First-principles data

[DFT-PBEsol] MnNi (space group Pm-3m), on the lattice of BeNi: calculated electronic band gap = 0.00 eV; vs experimental value: unstrained MnNi (L1_0, P4/mmm): band gap 0 eV (a metal, no gap)
[revTPSS] BaSrTi2O6 (space group P4mm): calculated electronic band gap = 1.89 eV; vs experimental value: Ba0.5Sr0.5TiO3 (alloy, Pm-3m): optical gap 3.96 eV (film)
[DFT (LDA)] W3MoO12 (space group P4/mmm), at 3 GPa: calculated electronic band gap = 0.19 eV
[DFT-PBE] VTi3O8 (space group C222): calculated electronic band gap = 0.00 eV